Calculated properties

DD-r²SCANH with spin-orbit coupling predicts that barium pentafluoroaluminate (BaAlF5) (No. 19) has a DD-r2SCANH minimum direct gap minus fundamental gap of 0.02 eV.
DD-r²SCANH with spin-orbit coupling gives K2NiF4-type rubidium tetrachlorocadmate a DD-r2SCANH minimum direct gap minus fundamental gap of 0.48 eV.
DD-r²SCANH with spin-orbit coupling gives Mg3ZnS4 (No. 31) a DD-r2SCANH minimum direct gap minus fundamental gap of 0.00 eV.
DD-r²SCANH with spin-orbit coupling gives YAlTe3 (No. 160) a DD-r2SCANH minimum direct gap minus fundamental gap of 0.11 eV.
DD-r²SCANH gives potassium aluminum tetrafluoride (KAlF4) (No. 127) a DD-r2SCANH minimum direct gap minus fundamental gap of 0.04 eV.
DD-r²SCANH with spin-orbit coupling gives CaCdHf2O6 (Pmn21) a DD-r2SCANH minimum direct gap minus fundamental gap of 0.00 eV.
DD-r²SCANH with spin-orbit coupling predicts that Ba3Cu2S2F4 (No. 69) has a DD-r2SCANH minimum direct gap minus fundamental gap of 0.00 eV.
DD-r²SCANH with spin-orbit coupling predicts that alpha-PbO2-type stannic oxide (No. 60) has a DD-r2SCANH minimum direct gap minus fundamental gap of 0.00 eV.
DD-r²SCANH with spin-orbit coupling predicts that orthorhombic perovskite yttrium indium oxide has a DD-r2SCANH minimum direct gap minus fundamental gap of 0.00 eV.
DD-r²SCANH with spin-orbit coupling gives CsIrS2 (No. 160) a DD-r2SCANH minimum direct gap minus fundamental gap of 0.10 eV.
DD-r²SCANH with spin-orbit coupling gives RbLuHfO4 (No. 26) a DD-r2SCANH minimum direct gap minus fundamental gap of 0.00 eV.
DD-r²SCANH with spin-orbit coupling predicts that AuAlS2 (No. 166) has a DD-r2SCANH minimum direct gap minus fundamental gap of 0.41 eV.
DD-r²SCANH with spin-orbit coupling predicts that CaBe4CdAs4 (P-3m1) has a DD-r2SCANH minimum direct gap minus fundamental gap of 1.12 eV.
DD-r²SCANH gives rutile magnesium fluoride (No. 136) a DD-r2SCANH minimum direct gap minus fundamental gap of 0.00 eV.
DD-r²SCANH with spin-orbit coupling predicts that Rb2NaTlF6 (Fm-3m) has a DD-r2SCANH minimum direct gap minus fundamental gap of 0.00 eV.
DD-r²SCANH with spin-orbit coupling gives Na2ZnTiO4 (No. 1) a DD-r2SCANH minimum direct gap minus fundamental gap of 0.21 eV.
DD-r²SCANH with spin-orbit coupling predicts that NaSr2ReO6 (No. 14) has a DD-r2SCANH minimum direct gap minus fundamental gap of 0.11 eV.
DD-r²SCANH with spin-orbit coupling gives K2BeICl3 (No. 4) a DD-r2SCANH minimum direct gap minus fundamental gap of 0.00 eV.
DD-r²SCANH with spin-orbit coupling predicts that calcium ferrite-type strontium scandate has a DD-r2SCANH minimum direct gap minus fundamental gap of 0.00 eV.
DD-r²SCANH with spin-orbit coupling gives defect chalcopyrite zinc thiogallate a DD-r2SCANH minimum direct gap minus fundamental gap of 0.00 eV.
DD-r²SCANH with spin-orbit coupling predicts that perovskite lanthanum rhodate has a DD-r2SCANH minimum direct gap minus fundamental gap of 0.00 eV.
DD-r²SCANH with spin-orbit coupling predicts that RbF·H2O (No. 64) has a DD-r2SCANH minimum direct gap minus fundamental gap of 0.00 eV.
DD-r²SCANH with spin-orbit coupling gives ThNH (No. 216) a DD-r2SCANH minimum direct gap minus fundamental gap of 0.69 eV.
DD-r²SCANH gives karrooite (magnesium dititanate) a DD-r2SCANH minimum direct gap minus fundamental gap of 0.05 eV.
DD-r²SCANH with spin-orbit coupling gives SrCu2SiS4 (I-42m) a DD-r2SCANH minimum direct gap minus fundamental gap of 0.00 eV.
DD-r²SCANH gives LiClO4 (F-43m) a DD-r2SCANH minimum direct gap minus fundamental gap of 0.00 eV.
DD-r²SCANH with spin-orbit coupling predicts that rhombohedral CsGeBr3 (R3m) has a DD-r2SCANH minimum direct gap minus fundamental gap of 0.00 eV.
DD-r²SCANH with spin-orbit coupling gives demicheleite-(I) (bismuth sulfide iodide) (No. 62) a DD-r2SCANH minimum direct gap minus fundamental gap of 0.04 eV.
DD-r²SCANH with spin-orbit coupling predicts that NaGe2N3 (No. 36) has a DD-r2SCANH minimum direct gap minus fundamental gap of 0.14 eV.
DD-r²SCANH with spin-orbit coupling gives ZnZrTa2O8 (No. 3) a DD-r2SCANH minimum direct gap minus fundamental gap of 0.17 eV.
DD-r²SCANH with spin-orbit coupling gives Mg2ScTaO6 (No. 146) a DD-r2SCANH minimum direct gap minus fundamental gap of 0.17 eV.
DD-r²SCANH with spin-orbit coupling predicts that Na3CuC4 (R3m) has a DD-r2SCANH minimum direct gap minus fundamental gap of 0.17 eV.